DFT results

- C9H7FN2O [P2_12_12_1]: r2SCAN+rVV10 electron occupation of the 2p subshell per nitrogen atom 3.4, occupied N 2p band centre relative to the VBM -5.52 eV, electron occupation of the 2p subshell per fluorine atom 5.3, occupied F 2p band centre relative to the VBM -6.56 eV
- Ta4NbSe10 [R3m]: r2SCAN+rVV10 electron occupation of the 5d subshell per tantalum atom 3.9, electron occupation of the 4d subshell per niobium atom 4.0, occupied Nb 4d band center relative to the Fermi level -2.94 eV, electron occupation of the 4p subshell per selenium atom 4.3, occupied Se 4p band center relative to the Fermi level -3.14 eV
- Rb4BaU3O12 [Im-3m]: r²SCAN electron occupation of the 5f subshell per uranium atom 2.5, occupied U 5f band centre relative to the VBM -1.82 eV, electron occupation of the 2p subshell per oxygen atom 4.7, occupied O 2p band centre relative to the VBM -2.00 eV
- Fe2PdCl6 [C2/c]: r2SCAN+U+rVV10 electron occupation of the 3d subshell per iron atom 6.2, occupied Fe 3d band centre relative to the VBM -3.85 eV, electron occupation of the 4d subshell per palladium atom 8.8, occupied Pd 4d band centre relative to the VBM -1.67 eV, electron occupation of the 3p subshell per chlorine atom 5.5, occupied Cl 3p band centre relative to the VBM -3.03 eV
- BaCuScTe2Se [Cmcm]: r2SCAN+rVV10 electron occupation of the 5s subshell per tellurium atom 1.8, occupied Te 5s band centre relative to the VBM -11.06 eV, electron occupation of the 5p subshell per tellurium atom 5.0, occupied Te 5p band centre relative to the VBM -2.64 eV, electron occupation of the 4p subshell per selenium atom 5.0, occupied Se 4p band centre relative to the VBM -3.47 eV
- Mn2BrF3 [P-3m1]: r2SCAN+U+rVV10 electron occupation of the 3d subshell per manganese atom 5.2, occupied Mn 3d band centre relative to the VBM -2.38 eV, electron occupation of the 4p subshell per bromine atom 5.6, occupied Br 4p band centre relative to the VBM -2.10 eV, electron occupation of the 2p subshell per fluorine atom 5.7, occupied F 2p band centre relative to the VBM -4.59 eV
- Mg4Ag3Bi [R-3m]: r²SCAN electron occupation of the 4d subshell per silver atom 9.9, occupied Ag 4d band center relative to the Fermi level -5.44 eV, electron occupation of the 6s subshell per bismuth atom 1.9, occupied Bi 6s band center relative to the Fermi level -11.39 eV, electron occupation of the 6p subshell per bismuth atom 4.6, occupied Bi 6p band center relative to the Fermi level -2.91 eV
- PbSc2NpO8 [Cmmm]: r²SCAN electron occupation of the 6d subshell per neptunium atom 1.6, occupied Np 6d band centre relative to the VBM -3.71 eV, electron occupation of the 5f subshell per neptunium atom 3.6, occupied Np 5f band centre relative to the VBM -1.64 eV, electron occupation of the 2p subshell per oxygen atom 4.8, occupied O 2p band centre relative to the VBM -2.39 eV
- Ba2Cu2CrF12 [P-1]: r2SCAN+U electron occupation of the 5p subshell per barium atom 6.0, occupied Ba 5p band centre relative to the VBM -9.68 eV, electron occupation of the 3d subshell per copper atom 9.1, occupied Cu 3d band centre relative to the VBM -2.73 eV, electron occupation of the 3d subshell per chromium atom 3.7, occupied Cr 3d band centre relative to the VBM -3.61 eV
- Pb2CuO2Cl2 [I4/mmm]: r2SCAN+U+rVV10 electron occupation of the 6s subshell per lead atom 1.9, occupied Pb 6s band centre relative to the VBM -5.77 eV, electron occupation of the 6p subshell per lead atom 1.0, occupied Pb 6p band centre relative to the VBM -3.05 eV, electron occupation of the 3d subshell per copper atom 9.2, occupied Cu 3d band centre relative to the VBM -3.44 eV
- KCeTiO4 [P4/nmm]: r2SCAN+U electron occupation of the 3d subshell per titanium atom 2.0, occupied Ti 3d band centre relative to the VBM -5.60 eV, electron occupation of the 2p subshell per oxygen atom 4.9, occupied O 2p band centre relative to the VBM -4.60 eV
- Ba3PtGa2 [C2/c]: r²SCAN electron occupation of the 4p subshell per gallium atom 2.9, occupied Ga 4p band center relative to the Fermi level -1.73 eV
- Ni2PtIn [I4/mmm]: r²SCAN electron occupation of the 5p subshell per indium atom 2.4, occupied In 5p band center relative to the Fermi level -4.07 eV
- PdAg2Ga8 [C2/m]: r²SCAN electron occupation of the 4d subshell per palladium atom 9.2, occupied Pd 4d band center relative to the Fermi level -4.32 eV, electron occupation of the 4d subshell per silver atom 9.7, occupied Ag 4d band center relative to the Fermi level -5.58 eV, electron occupation of the 4s subshell per gallium atom 1.2, occupied Ga 4s band center relative to the Fermi level -6.27 eV
- RbKGeS3 [C2/m]: r2SCAN+rVV10 electron occupation of the 4p subshell per rubidium atom 6.0, occupied Rb 4p band centre relative to the VBM -9.82 eV, electron occupation of the 3p subshell per potassium atom 6.0, occupied K 3p band centre relative to the VBM -12.63 eV, electron occupation of the 4s subshell per germanium atom 1.2, occupied Ge 4s band centre relative to the VBM -9.53 eV
- zincochromite (ZnCr2O4): r2SCAN+U electron occupation of the 3d subshell per zinc atom 9.9, occupied Zn 3d band centre relative to the VBM -5.17 eV, electron occupation of the 3d subshell per chromium atom 4.1, occupied Cr 3d band centre relative to the VBM -2.21 eV, electron occupation of the 2p subshell per oxygen atom 5.1, occupied O 2p band centre relative to the VBM -3.81 eV